Task: estimate the LDA result for the (110) surface of rock-salt ZrN (Fm-3m) (9.7 Å film).
Answer: density of states N(E) averaged over approximately EF ± 0.2 eV 0.354 states/eV per atom

Task: estimate the PBEsol result for a (11-20) slab of hcp zirconium (4.8 Å thick).
Answer: density of states N(E) averaged over approximately EF ± 0.2 eV 1.747 states/eV per atom

Task: estimate the r²SCAN+rVV10 result for the (001) surface of CaAg (Cmcm) (7.0 Å film).
Answer: density of states N(E) averaged over approximately EF ± 0.2 eV 0.519 states/eV per atom

Task: estimate the PBEsol result for a (0 1 0) slab of FeB-type zirconium monosilicide (5.7 Å thick).
Answer: density of states N(E) averaged over approximately EF ± 0.2 eV 0.425 states/eV per atom

Q: What does PBE+D3 give for Cu3Sn (P6_3/mmc)?
A: The density of states N(E) averaged over approximately EF ± 0.2 eV is 0.262 states/eV per atom.

Q: What does r2SCAN give for the (010) surface of ScCoSi (Pnma) (5.9 Å film)?
A: The density of states N(E) averaged over approximately EF ± 0.2 eV is 0.580 states/eV per atom.

Task: estimate the AM05 result for a (1 1 0) slab of δ-titanium hydride (Fm-3m) (4.6 Å thick).
Answer: density of states N(E) averaged over approximately EF ± 0.2 eV 0.562 states/eV per atom

Task: estimate the PBE result for the (110) surface of V2HfSi (Fm-3m) (6.5 Å film) (remark: doubtful).
Answer: density of states N(E) averaged over approximately EF ± 0.2 eV 1.434 states/eV per atom

Task: estimate the PBEsol result for a (10-10) slab of L11 NiCu (5.7 Å thick).
Answer: density of states N(E) averaged over approximately EF ± 0.2 eV 1.111 states/eV per atom and maximum spin magnetic moment on a single atom 0.629 μB

Q: What does PBEsol give for the (110) surface of IrNiSi2 (Pmm2) (4.5 Å film)?
A: The density of states N(E) averaged over approximately EF ± 0.2 eV is 0.555 states/eV per atom.

Q: What does PBEsol give for B2 TiRu (Pm-3m)?
A: The density of states N(E) averaged over approximately EF ± 0.2 eV is 0.263 states/eV per atom and the mean Fermi velocity ⟨vF⟩ is 6.845 10⁵ m/s.

Q: What does PBE give for a (11-20) slab of NiCuAl3 (P3m1) (4.1 Å thick)?
A: The density of states N(E) averaged over approximately EF ± 0.2 eV is 0.489 states/eV per atom.

Q: What does PBE+D3(BJ) give for ZrMoSe2Te2 (Cm)?
A: The density of states N(E) averaged over approximately EF ± 0.2 eV is 0.532 states/eV per atom.

Task: estimate the PBE result for a thin (311)-oriented layer of Au (gold) (around 9 angstroms thick, outermost gold swapped out for silver).
Answer: density of states N(E) averaged over approximately EF ± 0.2 eV 0.317 states/eV per atom

Q: What does PBE give for a (1 1 0) slab of TiNbSi4 (F222) (6.2 Å thick)?
A: The density of states N(E) averaged over approximately EF ± 0.2 eV is 0.602 states/eV per atom.

Task: estimate the PBE result for the (010) surface of CoNiSi2 (Pmc21) (17.5 Å film).
Answer: density of states N(E) averaged over approximately EF ± 0.2 eV 0.437 states/eV per atom